Calculated properties

compound & space group & case & theory & computed largest gap near EF [eV] & computed energy gap between occupied and unoccupied states [eV] \\
\hline
BeZn3Te4 & P3m1 & - & HSE06 & 2.537 & 2.537 \\
Al3P2As & Pm & Ga substituting for Al (site 5 of 6), 1 in 12 & r²SCAN+D3(BJ)-ATM & 1.619 & 1.619 \\